| Compound | Symmetry | Functional | Remark | Mixing energy relative to Lu<sub>2</sub>Si<sub>2</sub>O<sub>7</sub> and Y<sub>2</sub>Si<sub>2</sub>O<sub>7</sub> in the C2/m structure [meV/atom] |
|---|---|---|---|---|
| monoclinic YLuSi<sub>2</sub>O<sub>7</sub> | C2 | DFT (PBEsol) | doubtful: it includes the strain energy of another functional's geometry | -0.444 |